DFT results

wurtzite ZnO(0001) with a bridging hydroxyl coverage of 5.6 OH/nm², reaction O-H* + Zn(iPr)2 → O-Zn(iPr)* + C3H8 (first ligand exchange), 1.08 nm² cell | r²SCAN+rVV10 (remark: the polar slab has an unscreened field) | d_Zn-O (new bond, final state): 1.90 angstrom